Crystal & Case & Functional & Remark & Result \\
\hline
SiGe (F-43m) with N replacing 3.7% of the Ge atoms (8.7×10²⁰ cm⁻³) & long-range-ordered alloy, periodic impurities in the neutral charge state, lattice vectors from r2SCAN before doping, defect point group 3m, SOC off & TASK on r2SCAN geometries & not checked against measurements; another form is close in energy, and other methods may prefer it & energy of the L valley above the CBM (undoped) 0.541 eV \\
GaAs (F-43m) with S replacing 3.12% of the As atoms (6.9×10²⁰ cm⁻³) & without spin-orbit coupling, periodic arrangement of neutral dopant atoms, undoped bulk r2SCAN cell dimensions & LAK on r2SCAN geometries & not checked against measurements & energy of the L valley above the CBM (undoped) 0.269 eV; shift of the L-point conduction band valley relative to EC after doping 0.144 eV \\
SiGe (F-43m) with Ga replacing 0.926% of the Ge atoms (2.2×10²⁰ cm⁻³) & ordered alloy, periodically repeated neutral dopants, lattice constants fixed at the undoped r2SCAN values, no SOC & LAK on r2SCAN geometries & not checked against measurements & energy of the L valley above the CBM (undoped) 0.451 eV; shift of the L-point conduction band valley relative to EC after doping 0.002 eV \\
SiGe (F-43m) with C replacing 3.12% of the Ge atoms (7.3×10²⁰ cm⁻³) & ordered alloy, periodically repeated neutral dopants, lattice constants fixed at the undoped r2SCAN values, no SOC & TASK on r2SCAN geometries & not checked against measurements & energy of the L valley above the CBM (undoped) 0.541 eV \\
GaAs (F-43m) with Be on 3.7% of the Ga sites (8.1×10²⁰ cm⁻³) & periodic array of neutral dopants, at the undoped r2SCAN lattice, no spin-orbit coupling & HSE06 on r2SCAN geometries & not checked against measurements & energy of the L valley above the CBM (undoped) 0.405 eV; shift of the L-point conduction band valley relative to EC after doping -0.012 eV \\
GaAs (F-43m) with O replacing 1.56% of the As atoms (3.4×10²⁰ cm⁻³) & without spin-orbit coupling, periodic arrangement of neutral dopant atoms, undoped bulk r2SCAN cell dimensions & r²SCAN & not checked against measurements & energy of the L valley above the CBM (undoped) 0.410 eV \\
SiGe (F-43m) with In replacing 1.56% of the Si atoms (3.7×10²⁰ cm⁻³) & ordered alloy, periodically repeated neutral dopants, lattice constants fixed at the undoped r2SCAN values, no SOC & LAK on r2SCAN geometries & not checked against measurements & energy of the L valley above the CBM (undoped) 0.451 eV; shift of the L-point conduction band valley relative to EC after doping -0.004 eV \\
SiGe (F-43m) with In on 6.25% of the Ge sites (1.5×10²¹ cm⁻³) & ordered alloy, periodic array of neutral dopants, at the undoped r2SCAN lattice, no spin-orbit coupling & r²SCAN & not checked against measurements & energy of the L valley above the CBM (undoped) 0.421 eV \\
GaAs (F-43m) with C replacing 3.7% of the Ga atoms (8.1×10²⁰ cm⁻³) & without spin-orbit coupling, periodic arrangement of neutral dopant atoms, undoped bulk r2SCAN cell dimensions & HSE06 on r2SCAN geometries & not checked against measurements; its carriers are neither clearly free nor bound & energy of the L valley above the CBM (undoped) 0.405 eV \\
GaAs (F-43m) with Be replacing 3.12% of the Ga atoms (6.9×10²⁰ cm⁻³) & without spin-orbit coupling, periodic arrangement of neutral dopant atoms, undoped bulk r2SCAN cell dimensions & TASK on r2SCAN geometries & not checked against measurements & energy of the L valley above the CBM (undoped) 0.337 eV; shift of the L-point conduction band valley relative to EC after doping -0.018 eV \\
GaAs (F-43m) with Ge on 6.25% of the Ga sites (1.4×10²¹ cm⁻³) & periodic array of neutral dopants, at the undoped r2SCAN lattice, no spin-orbit coupling & TASK on r2SCAN geometries & not checked against measurements & energy of the L valley above the CBM (undoped) 0.340 eV \\
SiGe (F-43m) with Bi replacing 1.56% of the Ge atoms (3.7×10²⁰ cm⁻³) & ordered alloy, periodically repeated neutral dopants, lattice constants fixed at the undoped r2SCAN values, no SOC & r²SCAN & not checked against measurements & energy of the L valley above the CBM (undoped) 0.421 eV; shift of the L-point conduction band valley relative to EC after doping -0.001 eV \\